r2SCAN meta-GGA gives Ag-for-Cu substitution at the (211) twin boundary in θ-CuAl2 (solute swapped for a Cu atom 0.7 Å from the plane of the boundary, one per 0.74 nm² of boundary area) (remark: not checked against measurements) a segregation energy relative to a substitutional site in bulk CuAl2 (negative = favorable segregation) of -0.17 eV.

GGA-PBEsol predicts that Si on an Al site at the metastable structure of the coincident-site interface of θ-CuAl2(001) (Al termination) with WC-type TaN(0001) (N termination) (one solute atom per 1.08 nm², with TaN strained 0.1% and -3.7% to fit a 3:15 surface-cell match at 15° rotation) (remark: not checked against measurements; an idealized interface, with no sites tried inside the TaN; the clean interface may be only metastable; a lower structure may exist) has a solute segregation energy to the energetically preferred site from a substitutional site in bulk CuAl2 (negative if bound) of -0.29 eV.